Simulation summary

- the gas-phase dissociation LuOCl → LuO + Cl: B2GP-PLYP-D3(BJ)//ωB97X-D3(BJ) (remark: not checked against measurements) bond dissociation energy D_0 4.35 eV
- the reaction Ti(N(CH3)2)4* → Ti(CH3NCH2)(N(CH3)2)3* + H* on Si-terminated TiSi(210) (axes b < c < a): harmonic transition-state theory on optB88-vdW//rev-vdW-DF2 (remark: the same calculation in rev-vdW-DF2 missed its lab check on barriers) log10 of the forward rate coefficient in s⁻¹ at 200 °C 6.1, log10 of the forward rate coefficient in s⁻¹ at 300 °C 7.3, log10 of the forward rate coefficient in s⁻¹ at 400 °C 8.1, base-10 logarithm of the per-site reverse rate constant in s⁻¹ at 300 °C and unit coverages 9.7, base-10 logarithm of the reactive sticking coefficient at 300 °C 0.0
- SiH<sub>3</sub>(NiPr<sub>2</sub>)/wurtzite ZnO(10-10) adsorption system, fluorinated surface with 11.9 fluorine atoms/nm², coverage 0.75 per nm², intact: r²SCAN+rVV10 (remark: not checked against measurements; the surface is metastable, as it has a lower form; a bond of the surface opens) binding energy to the surface (negative if bound) -1.36 eV
- otherwise pristine 2×1-reconstructed silicon (001) surface, band of the Si-Cl stretch of Cl bonded to Si (mixed with the motion of the slab's own bonds; one mode per cell) at the reacting site before the step Cl* + H* → HCl(g) (at the two atoms of one dimer (Si-Cl and Ge-H)), 2.4 nm² cell: DFT-PBEsol (remark: not checked against measurements) surface-normal component of the infrared intensity per cell 17 km/mol
- monoclinic hafnium oxide (P2<sub>1</sub>/c), (Sn<sub>Hf</sub> + Va<sub>O</sub>) complex, charge -1, spin 1/2, on the O site with 3 Hf at a mean 2.08 Å, about C1 symmetry, nucleus: Sn with 3 O at 2.12 to 2.44 Å, part of the defect and with the most spin: DD-PBE0 on HSE06 geometries (remark: the isotropic part lacks core polarization) a<sub>iso</sub>(¹¹⁹Sn) -9466 MHz, anisotropic part (A∥ − a)/2 of the ¹¹⁹Sn hyperfine interaction -305 MHz
- dissociative electron attachment to gas-phase AsO<sub>2</sub>F yielding AsOF⁻ + O: B2GP-PLYP-D3(BJ)//ωB97X-D3(BJ) (remark: not checked against measurements) thermochemical threshold at 0 K 1.33 eV
- SrTiO<sub>3</sub> (perovskite, 8 f.u. cell, 1 Cd in place of Sr), stress-free, space group C2, pseudocubic axes a ≤ b ≤ c: PBEsol on r²SCAN+rVV10 geometries (remark: not checked against measurements) mean Born effective charge Z*<sub>aa</sub> of Ti 6.93 e, site-averaged b-axis Born effective charge of titanium 6.93 e, average Born effective charge of Ti along the c axis 7.28 e, mean Born effective charge Z*<sub>aa</sub> of O -3.15 e, site-averaged b-axis Born effective charge of oxygen -3.15 e, average Born effective charge of O along the c axis -3.29 e
- vacancy-compensated In-doped ZrO<sub>2</sub> (monoclinic, P21/c) with 6.25% In on cation sites and 1.56% vacancies on O sites, clamped to the polar phase's (001) plane at -2% biaxial strain, in its own lowest orientation, one quasi-random Zr30In2O63 cell: r²SCAN+rVV10 calculated density 6.035 g/cm^3, effective phonon frequency of the polar modes 364 cm^-1
- bare Pt(111), MoO2Cl2 adsorbed on a full inhibitor layer of (dimethylamino)trimethylsilane (bound by SiMe3(NMe2) → SiC5H14N* + ½ H2; 1.8 per nm²), less one molecule per cell,, 1.67 nm² cell, gas at 10 Pa: transition-state theory on rev-vdW-DF2//r²SCAN+rVV10 (remark: not checked against measurements; with estimated vibrations) lg θ<sub>eq</sub> for molecular adsorption at 400 °C, with no reactions considered -5.2
- vacant O site in low-density amorphous InGaZnO<sub>4</sub> (mass density 5.53 g/cm³), 168-atom sample no. 2: HISS (remark: a learned potential made the glass; not checked against measurements) CTL (+2/0) depth from the CBM, most stable site at each charge 0.18 eV
- clean p(2×2) Ge(100) with tilted (buckled) surface dimers and adsorbed CO<sub>2</sub>, coverage 0.78 per nm², intact: r²SCAN+rVV10 total Bader charge summed over the adsorbate atoms, net of nuclear charge -0.05 e, vacuum energy level shift on adsorption -0.03 eV
- OH-functionalized amorphous SiO<sub>2</sub> at 4.1 OH/nm², etch step (*O)3SiF + FNO(g) → (*O)2SiF2 + *ONO (FNO breaking the Si-O back bond), at the Si that starts bonded to F at 1.58, O at 1.60, O at 1.61 and O at 1.63 Å, whose 1.60 Å bond breaks, 1.45 nm² cell: r²SCAN+rVV10 (remark: one patch of a glass that a learned potential made; one site of one small amorphous model; the reference surface relaxed to a lower form; the surface is metastable, as it has a lower form) slab HOMO energy vs. vacuum before the reaction step -8.31 eV, slab LUMO energy vs. vacuum before the reaction step -2.09 eV, dipole change Δμ per cell along the outward surface normal (adsorbed-product state minus starting surface) 0.26 e Å
- reaction SbClBr(g) + e⁻ → SbCl⁺(g) + Br⁻(g) + e⁻: CCSD(T)//ωB97X-D3(BJ) (remark: not checked against measurements) thermochemical threshold at 0 K 7.72 eV
- a-InSiZnO_x (In:Si:Zn = 3:1:2): DFT-r2SCAN (remark: a learned potential made the glass; not checked against measurements) share of linked metal-oxygen polyhedra that share a corner 78 %, share of linked metal-oxygen polyhedra that share an edge 21 %, share of linked metal-oxygen polyhedra that share a face 1 %
- H-covered 4H-SiC(000-1) with bilayer steps, reaction AlCH3(g) + H* → AlH(CH3)* (insertion in a surface bond) at a surface Si atom at a step's edge, 2.62 nm² cell: transition-state theory on ωB97M-V//r²SCAN+rVV10 (remark: not checked against measurements) log10 of the reaction rate per free site in s⁻¹ from the gas at 1 Torr and 1100 °C -1.6, log10 of the reaction rate per free site in s⁻¹ from the gas at 1 Torr and 1350 °C -0.8, log10 of the reaction rate per free site in s⁻¹ from the gas at 1 Torr and 1600 °C -0.3, log10 k<sub>ads</sub>→TS (k in s⁻¹) at 1100 °C 6.6
- clean Cu(111), reaction [C4H8S]H* + RuO4 → [C4H8S]ORuO2(OH)* at a full inhibitor layer of butanethiol (bound by BuSH → C4H9S* + ½ H2; 6.1 per nm²), 1.48 nm² cell: rev-vdW-DF2//r²SCAN+rVV10 (remark: not checked against measurements; an unconfirmed saddle; the adsorbed precursor is ionized, so this holds only at about one per cell) surface reaction barrier starting from the adsorbed state 1.28 eV